crystal & method & remark & energy of the configuration with broken surface bonds relative to the lowest-energy intact one [eV] \\
\hline
4-atom Mn cluster on bare distorted cubic TaN(100) & DFT-PBEsol & a soft, vacancy-free slab, unlike the real crystal; the same calculation in r2SCAN+rVV10 missed its lab check; reactions weren't searched for, so a lower one may exist & -0.56 \\
6-atom Ti nanocluster on adsorbate-free beta-Mo$_{2}$N(001) & DFT-PBEsol & the same calculation in r2SCAN+rVV10 missed its lab check; reactions weren't searched for, so a lower one may exist & -1.52 \\
a 6-atom Ni cluster on monolayer 1T-HfS2 & r²SCAN+rVV10 & this method missed its lab check; reactions weren't searched for, so a lower one may exist & -0.70 \\
adsorbed Pt cluster of size n = 5 on Ag(111) & r²SCAN+rVV10 & this method missed its lab check; reactions weren't searched for, so a lower one may exist & -0.60 \\
6-atom tungsten cluster supported on the bare (10-10) surface of wurtzite ZnO & r²SCAN+rVV10 & this method missed its lab check; reactions weren't searched for, so a lower one may exist & -2.44 \\
Pt_4 supported on CH$_{3}$-passivated Si(111), every top-layer Si atom capped by a single CH$_{3}$ & r²SCAN+rVV10 & this method missed its lab check; reactions weren't searched for, so a lower one may exist & -2.90 \\
titanium cluster (n = 6) on a monolayer MoS$_{2}$ support & r²SCAN+rVV10 & this method missed its lab check; reactions weren't searched for, so a lower one may exist & -4.46 \\
cluster of 5 cobalt atoms on the ruthenium (0001) surface with a quarter monolayer of oxygen ordered (2×2) in hcp hollow sites & r²SCAN+rVV10 & the slab's magnetism may be an artefact; this method missed its lab check; reactions weren't searched for, so a lower one may exist & -1.14 \\
6-atom Mo cluster on hydroxylated monoclinic HfO2(-111), with 2.3 terminal OH and 2.3 bridging OH per nm² & r²SCAN+rVV10 & this method missed its lab check; reactions weren't searched for, so a lower one may exist & -1.05 \\
a 5-atom W cluster on Pt(111) & r²SCAN+rVV10 & this method missed its lab check; reactions weren't searched for, so a lower one may exist & -2.57 \\
a 3-atom Ru cluster on α-cristobalite SiO2(101) with 4.9 Si-CH3 per nm² & r²SCAN+rVV10 & this method missed its lab check; reactions weren't searched for, so a lower one may exist & -0.55 \\
titanium cluster (n = 6) on a monolayer WS$_{2}$ support & r²SCAN+rVV10 & this method missed its lab check; reactions weren't searched for, so a lower one may exist & -5.42 \\
3-atom Ni cluster on the bare (001) surface of tetragonal, β-Mo$_{2}$N-type W$_{2}$N & DFT-PBEsol & the surface is metastable, as it has a lower form; the same calculation in r2SCAN+rVV10 missed its lab check; reactions weren't searched for, so a lower one may exist & -1.41 \\
Al_5 on bare Ge(100)-p(2×2) featuring buckled surface dimers, no passivation & r²SCAN+rVV10 & this method missed its lab check; reactions weren't searched for, so a lower one may exist & -0.29 \\
cobalt cluster (n = 5) on a monolayer WSe$_{2}$ support & r²SCAN+rVV10 & this method missed its lab check; reactions weren't searched for, so a lower one may exist & -2.63 \\
supported Mo_4 cluster on 1L PtSe$_{2}$ (1T polytype) & r²SCAN+rVV10 & this method missed its lab check; reactions weren't searched for, so a lower one may exist & -7.06 \\
adsorbed Pd cluster of size n = 5 on Cu(100) & r²SCAN+rVV10 & this method missed its lab check; reactions weren't searched for, so a lower one may exist & -0.25 \\